{"compound": "FePtNi6", "space_group": "P4/mmm", "system": "+3% uniaxial strain along [100]", "method": "GGA-PBEsol", "net magnetization [μB per atom]": 0.84}
{"compound": "MnFeSn", "space_group": "P6₃/mmc", "method": "LDA", "net magnetization [μB per atom]": 1.24}
{"compound": "PbFe2TiO6", "space_group": "R3", "method": "TPSS", "net magnetization [μB per atom]": 0.00}
{"compound": "beta-NiMn", "system": "shear strain of +1.5% between the [001] and [110] directions", "method": "rSCAN", "net magnetization [μB per atom]": 2.39}
{"compound": "MnO₂", "space_group": "Pnnm", "system": "ε_[001] = +3%, uniaxial", "method": "GGA-PBE", "net magnetization [μB per atom]": 0.00}
{"compound": "Fe₇NiB₄", "space_group": "Amm2", "method": "GGA-PBE", "net magnetization [μB per atom]": 1.11}
{"compound": "BiVS₄", "space_group": "P2/m", "system": "+3% equibiaxial strain in (100), other strain components zero", "method": "PBE+D3(BJ)", "net magnetization [μB per atom]": 0.03}
{"compound": "L12 Fe₃Pt", "method": "GGA-PBE", "net magnetization [μB per atom]": 2.14, "experiment": "saturation moment per atom 2.24 μB (Cu3Au type, 0 K, ordered state)"}
{"compound": "WVS₂Se₂", "space_group": "P6̄m2", "method": "GGA-PBE", "net magnetization [μB per atom]": 0.11}
{"compound": "Fe₂CoNi", "space_group": "P4/mmm", "system": "+0.5% equibiaxial strain in (001)", "method": "GGA-PBEsol", "net magnetization [μB per atom]": 2.00}
{"compound": "Sr₂ZrRuO₆", "space_group": "I4/m", "system": "+1.5% equibiaxial strain in (001)", "method": "r²SCAN", "net magnetization [μB per atom]": 0.20}
{"compound": "VWSSe₃", "space_group": "P3m1", "method": "rev-vdW-DF2", "net magnetization [μB per atom]": 0.02}
{"compound": "FePd2Pt", "space_group": "Pmmm", "method": "LAK", "net magnetization [μB per atom]": 1.05}
{"compound": "BaPbRu2O6", "space_group": "I-42m", "method": "GGA-PBEsol", "net magnetization [μB per atom]": 0.32}
{"compound": "InCrO3", "space_group": "Pnma", "method": "GGA-PBE", "remark": "not the ground state", "net magnetization [μB per atom]": 0.60}
{"compound": "Ca₃ScCrO₆", "space_group": "R3̄c", "method": "PBE+U", "net magnetization [μB per atom]": 0.00}
{"compound": "PbLaFe2O6", "space_group": "R32", "method": "PBEsol+U", "net magnetization [μB per atom]": 0.90}
{"compound": "CuV₂O₆", "space_group": "P1̄", "system": "-1.5% equibiaxial strain in (010)", "method": "GGA-PBEsol", "net magnetization [μB per atom]": 0.11}
{"compound": "CrVS4", "space_group": "P2/m", "system": "-1% biaxial strain in the (001) plane", "method": "PBE+D3(BJ)", "net magnetization [μB per atom]": 0.26}
{"compound": "Fe₉CoPt₂", "space_group": "P2/m", "system": "shear strain of +3.6% between the [001] and [010] directions", "method": "LDA", "net magnetization [μB per atom]": 2.15}
{"compound": "Zr₃Co₃Ge₂Si", "space_group": "P6̄", "method": "GGA-PBEsol", "net magnetization [μB per atom]": 0.07}
{"compound": "BeCo", "space_group": "Pm-3m", "method": "GGA-PBEsol", "net magnetization [μB per atom]": 0.17}
{"compound": "CsRb2CrF7", "space_group": "P4/mbm", "method": "PBE+U", "net magnetization [μB per atom]": 0.18}
{"compound": "V₂WMoTe₈", "space_group": "P6̄m2", "method": "rev-vdW-DF2", "net magnetization [μB per atom]": 0.14}
{"compound": "BaCaFeNbO₆", "space_group": "F4̄3m", "system": "same cell size and shape as SrCaFeNbO₆", "method": "GGA-PBE", "remark": "doubtful", "net magnetization [μB per atom]": 0.49}
{"compound": "CaMn₂SbBi", "space_group": "P3m1", "method": "r²SCAN", "net magnetization [μB per atom]": 0.00}
{"compound": "FeCoNi₂", "space_group": "Pmmm", "method": "GGA-PBEsol", "net magnetization [μB per atom]": 1.39}
{"compound": "HfCoNiSi₂", "space_group": "I4̄m2", "system": "-1.5% equibiaxial strain in (100)", "method": "GGA-PBEsol", "net magnetization [μB per atom]": 0.08}
{"compound": "Fe₆GaSn", "space_group": "P4/mmm", "system": "shear strain of +1.5% between the [100] and [001] directions", "method": "GGA-PBEsol", "net magnetization [μB per atom]": 1.68}
{"compound": "MnSe", "space_group": "P63/mmc", "system": "at 4 GPa", "method": "GGA-PBEsol", "remark": "not the ground state", "net magnetization [μB per atom]": 1.73}
{"compound": "CsMoF₃", "space_group": "Pm3̄m", "method": "GGA-PBE", "net magnetization [μB per atom]": 0.80}
{"compound": "AgPdV₂F₁₁", "space_group": "P1̄", "method": "PBE+U", "net magnetization [μB per atom]": 0.27}